First-principles data

According to r2SCAN+D3(BJ), a 2D sheet of Sb₂SSeI₂ (-3% in-plane biaxial strain) has a me* of 0.57 m₀.
At the RPBE level, a sheet of GeBi2S2Te2 (+1.5% biaxial strain in its plane) (remark: doubtful) shows an electron affinity χ of 5.2 eV.
According to PBEsol, HgZnSSe (space group P3m1, no. 156) (+0.5% (112̄0) biaxial strain) has an E(ε) − E(0) of 0.298 meV per atom and an average in-plane normal stress (+ tensile, − compressive) of 0.466 GPa.
At the revPBE level, wurtzite InSb (under uniaxial strain of +3.6% in the [112̄0] direction) shows a calculated band-gap energy of 0.0 eV. As measured, unstrained InSb (ZnS type, F-43m) has a band gap of 0.17 eV (298 K).
According to r²SCAN, CdZn3S2Se2 (space group R3m) has a me* of 0.15 m₀.
According to GFN1-xTB (tight binding), WZrS3Se (space group P3m1) (remark: doubtful: it relaxed to a cell whose proportions differ from the given one's by over 8%) has a mean atomic volume of 20 A^3/atom.
At the PBE level, Cd₂SeSO₈ (space group Amm2, no. 38) (-0.8% (001) biaxial strain) shows a longest Se–neighbour distance in the first coordination sphere of 1.695 Å and a perpendicular strain ε⊥ along the (001) normal of 0.815 %.
At the HSE06@PBE level, Na₂As₂SnS₆ (space group P3̄, no. 147) shows a calculated direct band gap of 2.297 eV.
At the CHGNet 0.3.0 (machine-learned potential) level, L12 NbRu3 (space group Pm-3m) (-2.4% biaxial strain in the (001) plane) shows a lowest ω_opt(Γ) (< 0 if imaginary) of -29.20 cm⁻¹.
At the Stillinger-Weber (force field) level, HgZnSTe (space group P3m1) shows a bulk elastic modulus of 65 GPa.
At the PBE level, the gallium antimonide GaSb (fixed InSb cell) shows a mean nearest-neighbour distance of 2.870 Å and an average Ga-site bond length (4 nearest neighbors) of 2.870 Å.
At the vdW-DF-C09 level, KRbH2 (space group P4/mmm) shows a lowest ω_opt(Γ) (< 0 if imaginary) of 45.36 cm⁻¹.
At the MACE-MPA-0 (machine-learned potential) level, MoRu intermetallic (space group P6̄m2, no. 187) (-1.2% (0001) biaxial strain) shows a mean atomic volume of 15 A^3/atom.
At the PBE level, B₂NP (space group P3m1, no. 156) shows a mean atomic volume of 9 A^3/atom.
At the r²SCAN level, BaSr₂MgGe₂O₈ (space group P3̄m1, no. 164) (remark: without LO-TO splitting) shows a highest phonon wavenumber at q = 0 (without LO–TO splitting) of 835 cm⁻¹.
According to LDA (VWN), PdAl₄ intermetallic (space group Ccce, no. 68) (remark: doubtful) has a near-Fermi-level density of states (DOS, window half-width ≈ 0.2 eV) of 0.370 states/eV per atom.
At the PET-OMat-S (machine-learned potential) level, HfGe2TiO8 (space group C2/m) (+2% biaxial strain in the (010) plane) shows an E(ε) − E(0) of 8.608 meV per atom and an average in-plane normal stress (+ tensile, − compressive) of 6.155 GPa.
At the PBEsol level, Nb₆GaSn intermetallic (space group Pm3̄, no. 200) (remark: doubtful: it includes the strain energy of another functional's geometry) shows a heat of formation of -0.2 eV per atom.
According to PBE, CoMn intermetallic (space group P6̄m2, no. 187) (remark: doubtful) has a near-Fermi-level density of states (DOS, window half-width ≈ 0.2 eV) of 1.384 states/eV per atom and a mean Fermi velocity ⟨vF⟩ of 3.012 10⁵ m/s.
According to HSE06, the gallium scandium nitride Ga₂ScN₃ (space group P3m1, no. 156) (fixed Ga₂AlN₃ cell) has a calculated direct band gap of 4.022 eV.
At the PET-OMat-S (machine-learned potential) level, the titanium iridium silicide TiIrSi₂ (space group Pmmm, no. 47) shows a lowest ω_opt(Γ) (< 0 if imaginary) of 97.34 cm⁻¹.
According to Tersoff (force field), Ge₃Si (space group Cm, no. 8) (+3% (001) biaxial strain, out-of-plane dimension fixed) has an E(ε) − E(0) of 22.69 meV per atom and an average in-plane normal stress (+ tensile, − compressive) of 5.183 GPa.
According to EAM (force field), TiMg (space group P-6m2) has an energy relative to the CuPt-type phase of 2.80 meV per atom.
At the PBE level, SrEu3O4 (space group Pm-3m) (remark: doubtful) shows a near-Fermi-level density of states (DOS, window half-width ≈ 0.2 eV) of 0.564 states/eV per atom and a spin polarisation of the electronic states near the Fermi level of 85.20 %.